DFT results

Compound; Symmetry; System; Theory; Theoretical VBM–CBM gap [eV]
S6 Sn1 Zr2; P-3m1, no. 164; under biaxial strain of -3.6% in the (0001) plane, other dimensions fixed; HSE06+D3; 1.34
C1 Ge1 Si2; Pmc21, no. 26; under biaxial strain of -1.5% in the (100) plane, other dimensions fixed; HSE06; 0.00
Co2 Hf1 Mg1; Fm-3m, no. 225; -; HSEsol; 0.00
Cd2 Pb3 S8 Sn3; Pmm2, no. 25; -; HSE06; 0.17
Ag6 Al2 Ir1 Ni3; P3m1, no. 156; -; HSE06; 0.00
Gd1 Mg2 Pd1; I4/mmm, no. 139; -; HSE12s; 0.00
Cd1 Pb1 Se1 Te1; P-4m2, no. 115; -; PBEsol; 0.52
PdGe2; Cmce; +4.5% uniaxial strain along [001], other dimensions held; r2SCAN; 0.00
Mn2CuC; R-3m; -; mBEEF; 0.00
Mg2CdGeO4; Cm; -; HSE06@PBE; 0.90
Pb1 Se1 Te1 Zn1; P3m1, no. 156; in the unit cell of PbCdSeTe; HSE06@PBE; 1.21
Al1 O8 Ta2 V1; I-4, no. 82; -; r2SCAN; 1.34